First-principles data

At the PBE+D3(BJ) level, a sheet of CdI2-type NiO2 (layer number N = 1) (remark: doubtful) shows a reciprocal of the direction-averaged inverse hole effective mass of 4.113 m₀.

At the SevenNet-0 (machine-learned potential) level, Mg2AgCuAs2 (space group P-4m2) shows a heat of formation of -0.30 eV per atom.